DFT results

CsCu₂BiCl₆ [R3̄] (-3% [0001] uniaxial strain) was studied in r2SCAN meta-GGA, where its average lateral strain equals 1.261 %. BaSr₂MgAg₂ [I4mm] was studied in HSE06 hybrid DFT, where its DOS within ~0.4 eV of E_F equals 0.730 states/eV per atom and its mixing energy relative to Ba₃MgAg₂ and Sr₃MgAg₂ in the P4/mmm structure equals 3.694 meV per atom.